crystal & symmetry & case & functional & remark & result \\
\hline
La$_3$RhSe$_2$ & I4/mmm & - & optB88-vdW & - & electronic density of states near the Fermi level (within about 0.2 eV) 0.707 states/eV per atom \\
HfNiAl & P$\bar{6}$2m & (10$\bar{1}$0) surface plane, film thickness 17.7 Å & GGA-PBEsol & - & surface energy per unit area 2.43 J m⁻² \\
HfZrFe$_4$ & F$\bar{4}$3m & - & GGA-PBEsol & - & unit-cell edge length a 6.920 angstrom \\
Cu$_2$HgSiS$_2$Se$_2$ & Fmm2 & (110) surface plane, film thickness 13.9 Å & PET-OMAD-S (machine-learned potential) & - & surface energy per unit area 0.54 J m⁻² \\
YNi$_3$Si$_2$ & P6$_3$/mmc & neutral Y vacancy ($\mathrm{V_{Y}}$), 36-atom host supercell & TPSS & - & electronic density of states near the Fermi level (within about 0.4 eV) 0.585 states/eV per atom \\
RuCoCu$_2$Al$_6$ & P3m1 & neutral Al vacancy ($\mathrm{V_{Al}}$) (site 4 of 6), 40-atom host supercell & HSE12s & - & electronic density of states near the Fermi level (within about 0.4 eV) 0.308 states/eV per atom \\
MoNiB2 & P21/m & neutral C interstitial, 32-atom cell, from the pure elements & BEEF-vdW & doubtful: it includes the strain energy of another functional's geometry & formation energy 3.56 eV \\
BaSrCrO$_4$ & P2$_1$/m & (010) surface plane, film thickness 14.4 Å & HSE & - & maximum atom-resolved spin moment 1.613 μB \\
InGa$_2$P$_2$Sb & Cm & (010) surface plane, film thickness 8.2 Å & sX-LDA & - & calculated minimum direct band gap 1.519 eV \\
Ta$_3$Mo$_5$ & P4/mmm & neutral Ta-on-Mo antisite ($\mathrm{Ta_{Mo}}$) (next to 8 Mo), 32-atom cell, Ta-rich growth conditions & GGA-PBEsol & - & formation energy -0.48 eV \\
Mn2Ni3Cu & P4/mmm & - & GGA-PBEsol & - & average volume per atom 11.4 A^3/atom \\
TiWRu$_3$Co$_3$ & P$\bar{4}$m2 & neutral Co vacancy ($\mathrm{V_{Co}}$) (next to 2 Co, 6 Ru, 2 Ti and 2 W), relative to the pure elements, supercell of 32 atoms & MACE-MPA-0 (machine-learned potential) & - & formation energy 2.00 eV \\
Ba$_3$As$_2$S$_8$ & P$\bar{3}$m1 & - & GGA-PBEsol & - & bulk modulus B 37 GPa \\
TiTa & P4/nmm & (001) surface plane, film thickness 6.4 Å & HSE & - & electron work function 3.26 eV \\
IrSn$_4$ & P4/nbm & (100) surface plane, film thickness 12.7 Å & LDA & doubtful & electronic density of states near the Fermi level (within about 0.2 eV) 0.558 states/eV per atom \\
Ca$_2$PbSnO$_6$ & - & (010)-oriented film, roughly 12 angstroms thick, using the ordered phase's crystallographic axes, outermost oxygen atoms replaced by sulfur & r²SCAN & - & calculated energy band gap 1.27 eV \\